Computed values

| crystal | symmetry | functional | remark | E_mix (ref. Sc₄Ni₃In and Sc₄Ni₃Sn, both R3̄m) [meV per atom] |
|---|---|---|---|---|
| Sc₈Ni₆InSn | P2/m, No. 10 | HSE06 hybrid DFT | doubtful: the cell and its end members may not have kept one structure | -0.931 |